We ran r2SCAN meta-GGA on YAg4 (space group I4/m) and found that its plasma frequency is 4.43 eV, its rms Fermi velocity is 6.24 ×10⁵ m/s, its resistivity times mean free path is 17.4 ×10⁻¹⁶ Ω m², its lowest plasma frequency is 4.35 eV, its highest plasma frequency is 4.58 eV and its resistivity times mean free path along best axis is 15.7 ×10⁻¹⁶ Ω m². When Sm2(CN2)3 (space group C2/m) is calculated with r2SCAN meta-GGA, the mean Bader charge (Sm) is 2.20 e, the mean Bader charge (C) is 1.78 e and the mean Bader charge (N) is -1.62 e. When LiRuF4 (space group P21/c) is calculated with r2SCAN meta-GGA, the energy above hull is 34 meV/atom, the cohesive energy is 4.21 eV/atom and the density is 4.57 g/cm³. We ran HSE06 hybrid DFT on Cs2IrI2Cl4 (space group I4/mmm) and found that its calculated band gap is 0.00 eV. We ran r2SCAN meta-GGA on Cr5P3 (space group I4/mcm) and found that its nearest neighbours (Cr–P) is 2.36 Å. We ran r2SCAN meta-GGA on Sr₃CaPu₂N₆ (space group #12) and found that its electron mass (at 3° from a) is 4.5 m_e, its electron mass (along b) is 5.9 m_e and its electron mass (at 3° from the normal to the ab plane) is 7.0 m_e. We ran r²SCAN+U on Rb₂PuHCl₆ (space group #2) and found that its sizes of spin moments (with spin-orbit coupling, Pu) is 4.55 μB and its net spin moment (with spin-orbit coupling) is 4.85 μB per formula unit. When CsO₂ (space group #12) is calculated with HSE06 hybrid DFT, the calculated least direct gap is 2.49 eV.